{"formula": "Ba₃ZrTiSnO₉", "sg": "Amm2, orthorhombic", "xc": "SevenNet-0 (machine-learned potential)", "remark": "doubtful: the cell and its end members may not have kept one structure", "ΔE_mix vs. Cmmm Ba₃Ti₂SnO₉ and Cmmm Ba₃Zr₂SnO₉ [meV per atom]": 2.805}